Q: What does LAK on r²SCAN geometries give for a Zn atom (bonded to 4 O; to 5 O without the defect; 2.69 Å from the defect) at interstitial H (charge -1; as a hydroxyl; nearest metals Zn at 2.2 Å, Zn at 2.3 Å, In at 2.5 Å, In at 2.6 Å and In at 2.6 Å) in a-In-Zn-O (cation ratio In:Zn = 1:3) (remark: such values missed their lab check; a learned potential made the glass; it may ionize in a larger cell; metals trap two of the electrons, and in HSE06 such forms are almost never as stable as charge +1; includes a lasting rearrangement of the glass)?
A: The ⁶⁷Zn quadrupole coupling constant (C_Q) is -10.2 MHz.

Q: What does r2SCAN meta-GGA give for a Zn atom (bonded to 4 O; 2.66 Å from the defect) at interstitial H (charge -1; as H on metal; nearest metals Ga at 1.6 Å, Ga at 1.8 Å, Ga at 2.6 Å, Zn at 2.7 Å and Zn at 3.4 Å) in low-density non-crystalline InGaZnO₄ (mass density 5.24 g/cm³) (remark: such values missed their lab check; a learned potential made the glass; usually not the lowest form at this charge)?
A: The ⁶⁷Zn quadrupole coupling constant (C_Q) is 20.4 MHz and the asymmetry η_Q of the quadrupole coupling tensor is 0.84.

Q: What does LAK on r²SCAN geometries give for a Zn atom (bonded to 5 O; 3.71 Å from the defect) at an O vacancy holding one H (charge -1; as H on metal; the missing O was bonded to 1 In, 1 Ga and 1 Zn; nearest metals In at 1.7 Å, In at 2.0 Å, In at 2.3 Å, Zn at 2.3 Å and Zn at 3.7 Å) in amorphous In-Ga-Zn oxide (In:Ga:Zn = 5:1:6) (remark: such values missed their lab check; a learned potential made the glass; the structure isn't a minimum in HSE06; metals trap two of the electrons, and in HSE06 such forms are almost never as stable as charge +1)?
A: The ⁶⁷Zn quadrupole coupling constant (C_Q) is -13.5 MHz.

Q: What does LAK on r²SCAN geometries give for a Zn atom (bonded to 4 O; 3.34 Å from the defect) at interstitial H (charge -1; as H on metal; nearest metals Zn at 1.6 Å, Zn at 1.8 Å, Zn at 1.9 Å, Zn at 3.3 Å and Zn at 3.4 Å) in a-Ga-Zn-O (cation ratio Ga:Zn = 1:5) (remark: such values missed their lab check; a learned potential made the glass; usually not the lowest form at this charge)?
A: The ⁶⁷Zn quadrupole coupling constant (C_Q) is 26.7 MHz.

Task: estimate the LAK on r²SCAN geometries result for a Zn atom (bonded to 4 O; 3.41 Å from the defect) at an O vacancy holding two H (charge +2; as one H on metal and a hydroxyl; the missing O was bonded to 2 In and 1 Ga; nearest metals In at 2.1 Å, In at 2.4 Å, Ga at 2.4 Å, Ga at 3.2 Å and Zn at 3.5 Å) in a-InGaZnO (In:Ga:Zn = 3:1:2) (remark: such values missed their lab check; a learned potential made the glass).
Answer: ⁶⁷Zn quadrupole coupling constant (C_Q) 27.6 MHz

Task: estimate the r2SCAN meta-GGA result for a Zn atom (bonded to 5 O at 1.92 to 2.44 Å) in a-InGaZnO (In:Ga:Zn = 1:1:2) (quenched, defect-free, sample ID 2) (remark: such values missed their lab check; a learned potential made the glass).
Answer: ⁶⁷Zn quadrupole coupling constant (C_Q) 21.1 MHz and asymmetry η_Q of the quadrupole coupling tensor 0.41

Task: estimate the r2SCAN meta-GGA result for a Zn atom (bonded to 4 O at 1.95 to 2.10 Å) in a-In-Zn-O (cation ratio In:Zn = 1:5) (quenched, defect-free, sample ID 1) (remark: such values missed their lab check; a learned potential made the glass).
Answer: ⁶⁷Zn quadrupole coupling constant (C_Q) 29.3 MHz and asymmetry η_Q of the quadrupole coupling tensor 0.39

Q: What does HSE06 on r²SCAN geometries give for a Zn atom (bonded to 4 O; 3.96 Å from the defect) at an O vacancy holding two H (charge +2; as one H on metal and a hydroxyl; the missing O was bonded to 2 In and 2 Zn; nearest metals Zn at 2.0 Å, In at 2.1 Å, In at 2.6 Å, Zn at 3.0 Å and Zn at 3.0 Å) in a-In-Zn-O (cation ratio In:Zn = 1:2) (remark: such values missed their lab check; a learned potential made the glass)?
A: The ⁶⁷Zn quadrupole coupling constant (C_Q) is 20.7 MHz.

Q: What does HSE06 on r²SCAN geometries give for a Zn atom (bonded to 5 O; 2.66 Å from the defect) at interstitial H (charge -1; as a hydroxyl; nearest metals Ga at 2.3 Å, In at 2.4 Å, Zn at 2.7 Å, In at 2.7 Å and Zn at 2.8 Å) in a-InGaZnO (In:Ga:Zn = 2:1:2) (remark: such values missed their lab check; a learned potential made the glass; it may ionize in a larger cell; metals trap two of the electrons, and in HSE06 such forms are almost never as stable as charge +1)?
A: The ⁶⁷Zn quadrupole coupling constant (C_Q) is -17.8 MHz.

Q: What does r2SCAN meta-GGA give for a Zn atom (bonded to 5 O at 1.98 to 2.34 Å) in amorphous In-Ga-Zn oxide (In:Ga:Zn = 1:3:6) (defect-free, quenched sample 2) (remark: such values missed their lab check; a learned potential made the glass)?
A: The ⁶⁷Zn quadrupole coupling constant (C_Q) is -25.7 MHz and the asymmetry η_Q of the quadrupole coupling tensor is 0.75.

Task: estimate the r²SCAN with semicore states result for a Zn atom (bonded to 4 O at 1.89 to 2.32 Å) in a-InGaZnO (In:Ga:Zn = 1:1:4) (quenched, defect-free, sample ID 4) (remark: such values missed their lab check; a learned potential made the glass).
Answer: ⁶⁷Zn quadrupole coupling constant (C_Q) 38.3 MHz

Q: What does LAK on r²SCAN geometries give for a Zn atom (bonded to 4 O; 3.36 Å from the defect) at an O vacancy holding one H (charge -1; as H on metal; the missing O was bonded to 1 In and 2 Ga; nearest metals Ga at 1.5 Å, Ga at 1.7 Å, In at 2.7 Å, Zn at 3.1 Å and In at 3.5 Å) in a-InGaZnO (In:Ga:Zn = 1:3:2) (remark: such values missed their lab check; a learned potential made the glass; metals trap two of the electrons, and in HSE06 such forms are almost never as stable as charge +1)?
A: The ⁶⁷Zn quadrupole coupling constant (C_Q) is 52.5 MHz.

Task: estimate the r2SCAN meta-GGA result for a Zn atom (bonded to 4 O at 1.89 to 2.16 Å) in amorphous In-Ga-Zn oxide (In:Ga:Zn = 2:1:1) (defect-free, quenched sample 1) (remark: such values missed their lab check; a learned potential made the glass).
Answer: ⁶⁷Zn quadrupole coupling constant (C_Q) 48.0 MHz and asymmetry η_Q of the quadrupole coupling tensor 0.17

Task: estimate the r2SCAN meta-GGA result for a Zn atom (bonded to 5 O at 2.01 to 2.18 Å) in a-InGaZnO (In:Ga:Zn = 4:1:1) (quenched, defect-free, sample ID 2) (remark: such values missed their lab check; a learned potential made the glass).
Answer: ⁶⁷Zn quadrupole coupling constant (C_Q) 26.5 MHz and asymmetry η_Q of the quadrupole coupling tensor 0.14

Task: estimate the r2SCAN meta-GGA result for a Zn atom (bonded to 4 O; to 5 O without the defect; 3.52 Å from the defect) at an O vacancy holding two H (charge 0; as two H on metals; the missing O was bonded to 3 In and 1 Zn; nearest metals Zn at 1.9 Å, In at 2.1 Å, In at 2.2 Å, In at 2.7 Å and Zn at 3.2 Å) in amorphous In-Zn oxide (In:Zn = 1:1) (remark: such values missed their lab check; a learned potential made the glass; the sign means little, as η is near 1).
Answer: ⁶⁷Zn quadrupole coupling constant (C_Q) 19.0 MHz and asymmetry η_Q of the quadrupole coupling tensor 0.96

Task: estimate the LAK on r²SCAN geometries result for a Zn atom (bonded to 4 O at 1.92 to 2.06 Å) in amorphous In-Ga-Zn oxide (In:Ga:Zn = 4:2:3) (defect-free, quenched sample 3) (remark: such values missed their lab check; a learned potential made the glass).
Answer: ⁶⁷Zn quadrupole coupling constant (C_Q) 19.6 MHz

Q: What does LAK on r²SCAN geometries give for a Zn atom (bonded to 4 O; 3.26 Å from the defect) at interstitial H (charge -1; as H on metal; nearest metals Zn at 1.6 Å, In at 1.9 Å, In at 3.0 Å, Zn at 3.3 Å and Zn at 3.3 Å) in a-InGaZnO (In:Ga:Zn = 2:2:1) (remark: such values missed their lab check; a learned potential made the glass; usually not the lowest form at this charge; includes a lasting rearrangement of the glass)?
A: The ⁶⁷Zn quadrupole coupling constant (C_Q) is -27.1 MHz.

Q: What does LAK on r²SCAN geometries give for a Zn atom (bonded to 4 O; 3.10 Å from the defect) at an O vacancy (charge 0; the missing O was bonded to 1 Ga and 2 Zn; nearest metals Zn at 1.3 Å, Ga at 1.8 Å, Zn at 2.8 Å, Ga at 3.0 Å and Zn at 3.1 Å) in a-Ga-Zn-O (cation ratio Ga:Zn = 2:1) (remark: such values missed their lab check; a learned potential made the glass; includes a lasting rearrangement of the glass)?
A: The ⁶⁷Zn quadrupole coupling constant (C_Q) is 27.6 MHz.

Task: estimate the LAK on r²SCAN geometries result for a Zn atom (bonded to 4 O; 3.65 Å from the defect) at an O vacancy holding one H (charge +1; as H on metal; the missing O was bonded to 2 Ga and 2 Zn; nearest metals Zn at 1.8 Å, Zn at 2.0 Å, Ga at 2.5 Å, Zn at 3.0 Å and Ga at 3.0 Å) in a-Ga-Zn-O (cation ratio Ga:Zn = 1:1) (remark: such values missed their lab check; a learned potential made the glass).
Answer: ⁶⁷Zn quadrupole coupling constant (C_Q) -20.6 MHz

Q: What does r2SCAN meta-GGA give for a Zn atom (bonded to 4 O at 1.93 to 2.10 Å) in amorphous In-Ga-Zn oxide (In:Ga:Zn = 1:2:1) (defect-free, quenched sample 2) (remark: such values missed their lab check; a learned potential made the glass; the sign means little, as η is near 1)?
A: The ⁶⁷Zn quadrupole coupling constant (C_Q) is 10.3 MHz and the asymmetry η_Q of the quadrupole coupling tensor is 0.91.

Q: What does HSE06 on r²SCAN geometries give for a Zn atom (neighbours O at 1.94, 2.01 and 2.05 Å; H at 1.64 Å; nearest metal In at 3.10 Å; 1.64 Å from the defect) at an O vacancy holding one H (charge -1; as H on metal; the missing O was bonded to 2 In and 2 Zn; nearest metals Ga at 1.6 Å, In at 1.6 Å, Zn at 2.1 Å, Ga at 3.2 Å and Zn at 3.4 Å) in a-InGaZnO (In:Ga:Zn = 3:1:1) (remark: such values missed their lab check; a learned potential made the glass; it may ionize in a larger cell; metals trap two of the electrons, and in HSE06 such forms are almost never as stable as charge +1; the sign means little, as η is near 1)?
A: The ⁶⁷Zn quadrupole coupling constant (C_Q) is 19.1 MHz and the asymmetry η_Q of the quadrupole coupling tensor is 0.98.

Q: What does LAK on r²SCAN geometries give for a Zn atom (bonded to 4 O at 1.92 to 2.11 Å) in a-InGaZnO (In:Ga:Zn = 5:1:3) (quenched, defect-free, sample ID 4) (remark: such values missed their lab check; a learned potential made the glass)?
A: The ⁶⁷Zn quadrupole coupling constant (C_Q) is 26.1 MHz.